First-principles data

Task: estimate the TM result for Na2AlGaSe4 [I-42m].
Answer: energy of mixing from NaAlSe2 and NaGaSe2 in the I4/mcm structure 0.844 meV/atom

Task: estimate the r²SCAN result for CaPdTe [I41md, No. 109] (on the lattice of SrPdTe).
Answer: mean distance to the nearest neighbour 2.890 Å and mean distance from the Ca site to its 12 nearest neighbours 3.473 Å

Task: estimate the HSE06 result for CsInF2Cl2 [P4/mmm].
Answer: theoretical band gap 5.03 eV

Task: estimate the r²SCAN result for Pt7Cu [Fm-3m, No. 225] (remark: without LO-TO splitting).
Answer: highest zone-center phonon 206 cm-1

Task: estimate the PET-OMAD-S+D3(BJ) (machine-learned potential) result for GeSSe [P21/c, No. 14].
Answer: shear modulus (Hill average) 13.07 GPa, Young's modulus (Hill average) 32.76 GPa, highest zone-centre vibration of the computed cell 407.6 cm⁻¹ and Poisson's ratio (Hill average) 0.254

Task: estimate the PET-OMat-S (machine-learned potential) result for Au2CdSnTe4 [I-42m, No. 121].
Answer: volume 34.4 Å³/atom

Task: estimate the r²SCAN result for KAg2PTe4 [I-42m, No. 121].
Answer: volume 32.4 Å³/atom

Task: estimate the r²SCAN+D3(BJ) result for PdZn [C2/m, No. 12].
Answer: density of states within about 0.2 eV of the Fermi level 0.253 states/eV per atom and mean Fermi velocity 9.484 10⁵ m/s

Task: estimate the HSE06 result for TaPtAl [Imma, No. 74].
Answer: volume 15.5 Å³/atom

Task: estimate the r²SCAN result for Ga3AlPAs3 [Amm2, No. 38] (+1.5% biaxial strain in the (001) plane, other dimensions held).
Answer: energy relative to the unstrained cell 5.291 meV/atom and mean in-plane stress, positive in tension 2.469 GPa

Task: estimate the r²SCAN result for Mg2NbZn3 [P4/mmm, No. 123].
Answer: resistivity times mean free path, ρλ (along c) 17.64 10⁻¹⁶ Ω m²

Task: estimate the PBEsol result for Ta6Cr2FeCo3 [Immm, No. 71].
Answer: density of states within about 0.4 eV of the Fermi level 0.822 states/eV per atom, spin polarisation near the Fermi level 22.27 %, shear modulus (Hill average) 79.37 GPa, Young's modulus (Hill average) 214.1 GPa, largest spin moment on one atom 1.071 μB and Poisson's ratio (Hill average) 0.349